Compound, Symmetry, Functional, Formation energy [eV/atom]
Mn₃AlB₆O₁₅, R3, PBE+U, -2.6